Simulation summary

Task: estimate the DFT-r2SCAN result for O_i in a-Ga-Zn-O (Ga:Zn = 5:1) (at a site where it rests at charge 0 as a peroxide ion, with O bonded to Ga at 1.89 Å, and O bonded to Ga at 1.93 Å, Ga at 1.96 Å, Fermi level at the conduction band minimum, against ½O2) (remark: a learned potential made the glass; not checked against measurements, and a related check on crystals missed; a single hole may be bound too weakly; one site in one model).
Answer: E_f (q = -1) 0.02 eV